Compound  Space group  Method  Remark  Theoretical E_gap [eV]
Ti3GeO8  C222, no. 21  HSE  -  4.0
cristobalite-type boron arsenate  I-4, no. 82  HSE  -  6.9
BaGaAlO4  C2, no. 5  G0W0 with spin-orbit coupling  -  6.4
KCuZrTe3  P21/m, no. 11  HSE  -  0.5
BaMg2Bi2  P-3m1, no. 164  HSE  -  1.1
dibarium silicate  Pnma, no. 62  r²SCAN  -  3.5
CuZn5  P-62m, no. 189  r2SCAN+rVV10  -  0.0
HfRhP  Pnma, no. 62  r²SCAN  -  0.0
GeSi3  I-42d, no. 122  HSE  -  1.1
NaMg2Al6VSi6O19(BO3)3(OH)3  Cm, no. 8  r²SCAN  -  1.0
Heusler Ru2MnGa  Fm-3m, no. 225  r²SCAN  -  0.0
SrGa4Se7  Pmn21, no. 31  r2SCAN+rVV10  -  2.3
Sr3Bi2O  Cmcm, no. 63  HSE  -  0.0
Ag2HgSnSe2S2  C2, no. 5  r2SCAN+rVV10  -  0.2
Cu2CdSnSeS3  Cm, no. 8  HSE  -  1.1
BaMg2F6  Pnma, no. 62  an optimally tuned hybrid with spin-orbit coupling  -  12.5
CsLi6NbO6  R-3m, no. 166  HSE  -  5.3
AgMn(PO4)2  P21/c, no. 14  r2SCAN+U  -  0.6
CdAsP  I212121  HSEsol  -  1.2
Pr2(CN2)3  C2/m, no. 12  DD-r2SCANH  4f levels left out  4.4
MgHg2Te3  Imm2, no. 44  HSE  -  0.9
double perovskite strontium aluminum tantalate  -  r2SCANh  -  5.1
CaAlGeH  P63mc  HSE  -  0.9
NdBiO2Cl2  P4mm, no. 99  r2SCANh  4f levels left out  3.7